{"compound": "α-quartz SiO2(0001) surface with 9.7 F atoms/nm²", "system": "etch step (*O)SiF3 + CF4(g) → *OCF3 + SiF4(g) (CF4 breaking the last Si-O back bond; once the site has reacted with 1 HF), lateral cell size: 1.44 nm²", "method": "transition-state theory on HSE06-D3(BJ)//r2SCAN+rVV10", "remark": "r2SCAN+rVV10 missed its lab check on barriers", "log10 of the rate of crossing the barrier in s⁻¹ (from the gas at 1 Torr, per free site, 25 °C)": -77.0, "log10 of the rate of crossing the barrier in s⁻¹ (from the gas at 1 Torr, per free site, 250 °C)": -43.7, "log10 of the rate of crossing the barrier in s⁻¹ (from the gas at 1 Torr, per free site, 600 °C)": -25.8, "log10 of the rate constant of crossing the barrier in s⁻¹ (from the adsorbed state, 25 °C)": -68.7}